First-principles data

Q: What does rev-vdW-DF2 give for the reaction AlI2* → AlI* + I* on Al/Sc-terminated Al3Sc(111)?
A: The Al–I distance in the transition state, breaking bond is 3.06 angstrom, the transition-state imaginary-mode wavenumber with immobile slab atoms, sign dropped is 62 1/cm, the transition-state net Bader charge of the adsorbate is -0.74 e and the ΔZPE‡ (forward) is -0.01 eV.